Simulation summary

1. atomic H adsorbed on Al/Rh-terminated RhAl(110) precovered with 3.0 Cl per nm², 1.01 nm² cell: rev-vdW-DF2 shortest bond from adsorbate H to surface Rh 1.87 Å, shortest bond from adsorbate H to surface Al 1.99 Å